DFT results

Compound  Symmetry  Case  Theory  Lowest optical phonon at the zone centre (negative if imaginary) [cm⁻¹]
MoRhAg  Imm2  -  PET-OMat-S (machine-learned potential)  128.3
V₅Si  Cmmm, No. 65  at 3 GPa  r2SCAN meta-GGA  147.5